{"compound": "Ag(100) + 3.0 O/nm² (adsorbed on the bare surface)", "system": "removal of one surface atom as AgO(g), 1.33 nm² cell", "method": "r2SCAN+rVV10", "remark": "not checked against measurements; an upper bound", "removal energy of the most easily removed site found, with surface species providing any ligands [eV]": 5.27}